dibasic lead sulfate (Pb3O6S) [P2_1/m], gap: HSE06, wavelength: 193, period: 100, width: 30, height: 150; Meep, on r²SCAN with the gap of HSE06; wire-grid ER (193 nm) 32.9 dB; WGP transmittance T at λ = 193 nm 29 %
MoPb3O6 [P-1], gap: HSE06, wavelength: 193, period: 100, width: 30, height: 150; Meep, on r²SCAN with the gap of HSE06; wire-grid ER (193 nm) 38.3 dB; WGP transmittance T at λ = 193 nm 27 %
ScYNa2S4 [R-3m]; Meep, on r²SCAN with the gap of HSE06; wire-grid ER (193 nm) 45.1 dB; WGP transmittance T at λ = 193 nm 28 %
HfLuCN [P4/mmm]; Meep, on r²SCAN; wire-grid ER (193 nm) 34.3 dB; WGP transmittance T at λ = 193 nm 27 %
GaAl3N4 [Pm]; Meep, on r²SCAN with the gap of HSE06; wire-grid ER (193 nm) 7.2 dB; WGP transmittance T at λ = 193 nm 57 %
ScYLi2Se2S2 [R-3m]; Meep, on r²SCAN with the gap of HSE06; wire-grid ER (193 nm) 43.9 dB; WGP transmittance T at λ = 193 nm 27 %
GaSeCl [Pnnm], gap: HSE06, wavelength: 193, period: 100, width: 30, height: 150; Meep, on r²SCAN with the gap of HSE06; wire-grid ER (193 nm) 39.5 dB; WGP transmittance T at λ = 193 nm 26 %
WMgPb2O6 [Pa-3]; Meep, on r²SCAN with the gap of HSE06; wire-grid ER (193 nm) 31.6 dB; WGP transmittance T at λ = 193 nm 27 %